Simulation summary

compound	case	functional	remark	result
isolated Cr⁰–Hg⁰ atom pair	lowest electronic state found, relative to the separated-atom limit	scalar-relativistic PBE0	not checked against measurements	interatomic potential at 0.3 Å 10596.1 eV; interatomic potential at 0.35 Å 7050.6 eV; interatomic potential at 0.4 Å 4801.9 eV; interatomic potential at 0.45 Å 3380.3 eV; interatomic potential at 0.5 Å 2449.3 eV; interatomic potential at 0.6 Å 1345.4 eV
isolated Ga⁰–Sr⁰ atom pair	lowest electronic state found, relative to the separated-atom limit	scalar-relativistic CCSD(T)	not checked against measurements	interatomic potential at 1.5 Å 21.57 eV; interatomic potential at 1.6 Å 15.52 eV; interatomic potential at 1.8 Å 8.228 eV; interatomic potential at 2 Å 4.292 eV; interatomic potential at 2.2 Å 2.116 eV; interatomic potential at 2.4 Å 0.944 eV
isolated Cd⁰–Sb⁰ atom pair	lowest electronic state found, relative to the separated-atom limit	scalar-relativistic ωB97M-V	not checked against measurements	interatomic potential at 1.4 Å 49.77 eV; interatomic potential at 1.5 Å 32.74 eV; interatomic potential at 1.6 Å 21.65 eV; interatomic potential at 1.8 Å 9.440 eV; interatomic potential at 2 Å 3.961 eV; interatomic potential at 2.2 Å 1.538 eV
isolated Cl⁰–Fe⁰ atom pair	lowest electronic state found, relative to the separated-atom limit	scalar-relativistic r²SCAN	not checked against measurements	interatomic potential at 1.1 Å 38.03 eV; interatomic potential at 1.2 Å 23.22 eV; interatomic potential at 1.3 Å 13.47 eV; interatomic potential at 1.4 Å 6.958 eV; interatomic potential at 1.5 Å 2.642 eV; interatomic potential at 1.6 Å -0.155 eV
isolated Kr⁰–Bi⁰ atom pair	lowest electronic state found, relative to the separated-atom limit	scalar-relativistic MP2	not checked against measurements; lacks spin-orbit coupling, which matters here	interatomic potential at 3 Å 0.564 eV; interatomic potential at 3.25 Å 0.252 eV; interatomic potential at 3.5 Å 0.101 eV; interatomic potential at 3.75 Å 0.030 eV
an isolated pair of neutral Ca and Tl atoms	lowest electronic state found, relative to the separate atoms	scalar-relativistic MP2	not checked against measurements; lacks spin-orbit coupling, which matters here	interatomic potential at 2.8 Å 0.168 eV
an isolated pair of neutral O and Cr atoms	lowest electronic state found, relative to the separate atoms	scalar-relativistic ωB97M-V	not checked against measurements	interatomic potential at 0.125 Å 9512.2 eV; interatomic potential at 0.15 Å 6931.2 eV; interatomic potential at 0.2 Å 3974.8 eV; interatomic potential at 0.25 Å 2459.5 eV; interatomic potential at 0.3 Å 1624.8 eV; interatomic potential at 0.35 Å 1133.2 eV
an isolated pair of neutral Cs and Ta atoms	lowest electronic state found, relative to the separate atoms	scalar-relativistic PBE0	not checked against measurements	interatomic potential at 0.4 Å 8522.7 eV; interatomic potential at 0.45 Å 5889.7 eV; interatomic potential at 0.5 Å 4209.4 eV; interatomic potential at 0.6 Å 2309.1 eV; interatomic potential at 0.7 Å 1325.6 eV; interatomic potential at 0.8 Å 788.7 eV